Computed values

YbTaO4 (P2/c) | r2SCAN | elastic stiffness constant C44 58.4 GPa | elastic stiffness constant C55 75.9 GPa | elastic stiffness constant C66 73.9 GPa | elastic stiffness constant C15 17.8 GPa | elastic stiffness constant C25 -7.5 GPa | elastic stiffness constant C35 13.3 GPa
AgCuPO4 (I-4) | r2SCAN+U | maximum integrated spin magnetization within an atomic sphere 0.71 μB